When an orthorhombic ordered PtGe0.5Si0.5(100) slab (Pmma) (5.0 Å film) is calculated with PBEsol (remark: doubtful: it includes the strain energy of another functional's geometry), the E_surf is 1.00 J m-2.
When the (11-20) face of sudburyite (palladium antimonide) (P63/mmc) (4.1 Å film) is calculated with PBEsol, the E_surf is 0.75 J m-2.
When a hexagonal ZrSiC2(11-20) slab (P63mc) (6.6 Å film) is calculated with PET-OMAD-S (machine-learned potential) (remark: doubtful: the cells may differ in a second way, such as a distortion that only some of them made, so their differences needn't come from the stated change), the E_surf is 1.22 J m-2.
When the (100) surface of SnSiO4 (I-4) (5.3 Å film) is calculated with PBEsol, the E_surf is 0.56 J m-2.
We ran PBE on a trigonal ordered Ge0.5SiSn0.5C(11-20) slab (P3m1) (5.2 Å film) (remark: doubtful: it includes the strain energy of another functional's geometry) and found that its E_surf is 0.95 J m-2.
When an orthorhombic ordered Ga0.5Al0.5As(010) slab (Pmc21) (20.8 Å film) is calculated with PBE (remark: doubtful: it includes the strain energy of another functional's geometry), the E_surf is 0.65 J m-2.
When a tetragonal rutile stannic oxide(100) slab (11.9 Å film) is calculated with PBE (remark: doubtful: it includes the strain energy of another functional's geometry), the E_surf is 1.03 J m-2.
When the (100) surface of LaSH (P4/nmm) (4.1 Å film) is calculated with r2SCAN, the E_surf is 0.82 J m-2.